Within DFT-LDA, the (0001) surface plane of hcp indium [P6₃/mmc, hexagonal] (7.9-Å-thick slab) is found to have a work function Φ of 4.29 eV. Experimentally, In (I4/mmm) has a work function of 4.09 eV (polycrystal, photoelectric effect).
Within GGA-PBE, the (11-20) surface plane of Ga₂PSb [R-3m, rhombohedral] (5.6-Å-thick slab) is found to have a work function Φ of 4.18 eV.